Computed values

(101) surface of α-cristobalite SiO₂ with a single-silanol density of 4.9 nm⁻², Cl atom (in AlCl; bonded to Al) of the adsorbed product of the step O-H* + O-AlCl2* → (O)2AlCl* + HCl (earlier: AlCl3 monomer binds at O-H and loses Cl as HCl), surface coverage 0.61 nm⁻² / r2SCAN on r2SCAN+rVV10 geometries (remark: the product may have lower forms) / Bader atomic charge q(Cl) in the electronic ground state -0.81 e / QTAIM charge of Cl in the presence of the core hole, including the hole's charge 0.06 e / Bader electrons gained by the adsorbate upon core-hole creation (overestimates the charge transfer) 0.12
hydroxylated monoclinic HfO2(001), with 7.6 bridging OH per nm², Cl atom (bonded to Cl, and to Hf of the surface; accepting an H bond from O) of intact adsorbed Cl2, coverage 0.95 per nm² / r2SCAN on r2SCAN+rVV10 geometries / Bader atomic charge q(Cl) in the electronic ground state -0.03 e